DFT-r2SCAN run on Tl2CuCl2Br2 [I4/mmm, #139], +2% isotropic strain within the (110) plane finished: density of states within about 0.2 eV of the Fermi level = 0.496 states/eV per atom, energy relative to the unstrained cell = 3.249 meV/atom, mean in-plane stress, positive in tension = 0.972 GPa
DFT-PBEsol run on Y2Co5P2 [P4/mmm, #123], under biaxial strain of +3% in the (001) plane, other dimensions fixed finished: density of states within about 0.2 eV of the Fermi level = 0.699 states/eV per atom, spin polarisation near the Fermi level = -35.75 %, largest spin moment on one atom = 0.504 μB, energy relative to the unstrained cell = 24.72 meV/atom, mean in-plane stress, positive in tension = 8.910 GPa
r2SCAN+rVV10 run on Nb [Im-3m], +1.6% biaxial strain in the (110) plane finished: density of states within about 0.2 eV of the Fermi level = 1.477 states/eV per atom, mean Fermi velocity = 5.691 10⁵ m/s, energy relative to the unstrained cell = 4.251 meV/atom, mean in-plane stress, positive in tension = 1.618 GPa
DFT-r2SCAN run on Hf3RuRh2 [P4/mmm, #123] finished: density of states within about 0.2 eV of the Fermi level = 0.702 states/eV per atom
rev-vdW-DF2 run on PtS2F2 [C2/m, #12], at p = 3 GPa finished: density of states within about 0.2 eV of the Fermi level = 0.443 states/eV per atom
DFT (LDA) run on WF4 [I4/mmm, #139] finished: density of states within about 0.2 eV of the Fermi level = 0.925 states/eV per atom, shear modulus (Hill average) = 50.69 GPa, Young's modulus (Hill average) = 127.8 GPa, elastic constant C11 = 429.0 GPa, elastic constant C12 = 28.41 GPa, elastic constant C13 = 8.98 GPa
DFT-PBEsol run on Mo2CoPt2CuAl2 [P-4m2, #115] finished: density of states within about 0.2 eV of the Fermi level = 1.052 states/eV per atom
TPSS run on CdSb2 [I4122, #98] finished: density of states within about 0.2 eV of the Fermi level = 0.114 states/eV per atom